Simulation summary

MnSnTe4 in P2/m; r2SCAN+rVV10; exfoliation energy: 20.4 meV/Å²; exfoliation energy: 96 meV/atom; exfoliation energy from a better stacking: 22.4 meV/Å²; layer states at Fermi level: 0.35 per eV per atom; layer work function: 5.13 eV
CuCd3Br8 in C2/m; r2SCAN+rVV10; exfoliation energy: 12.9 meV/Å²; exfoliation energy: 57 meV/atom; layer ionisation energy: 7.11 eV; layer electron affinity: 6.21 eV
SrCl2·2H2O in C2/c; r2SCAN+rVV10; exfoliation energy: 35.9 meV/Å²; exfoliation energy: 84 meV/atom; layer ionisation energy: 6.89 eV; layer electron affinity: 1.48 eV; layer thickness between outermost nuclei: 4.25 Å
Pd2IrSe6 in C2/m; r2SCAN+rVV10; exfoliation energy: 40.9 meV/Å²; exfoliation energy: 164 meV/atom; layer states at Fermi level: 0.49 per eV per atom; layer work function: 5.68 eV; layer thickness between outermost nuclei: 2.74 Å